Computed values

compound; space group; functional; mean electron effective mass [m_e]
orthorhombic Cs4AuBr3; Cmmm; r2SCAN+rVV10; 0.74
triclinic CaCrO3; P-1; r2SCAN+U; 5.60
trigonal Rb3MgMn2F9; P-3m1; r2SCAN+U; 0.50
orthorhombic La2CuAsS5; Cmc21; r2SCAN; 0.88
monoclinic K3Pb2TaS6; C2/m; r2SCAN+rVV10; 2.90
cubic Rb3AsO3; P213; r2SCAN; 2.10
orthorhombic Hg2O2HBr; Cmmm; r2SCAN; 0.32
monoclinic KVP2O7; P21/c; r2SCAN+U; 10.00
tetragonal SrSnTa2O7; I-4m2; r2SCAN; 0.46
CaCuScTe3; Cmcm; r2SCAN+rVV10; 0.69
monoclinic Cs3DyY2S6; C2/m; r2SCAN+rVV10; 0.48
triclinic C18H12MnN2O4; P-1; r2SCAN+rVV10; 7.90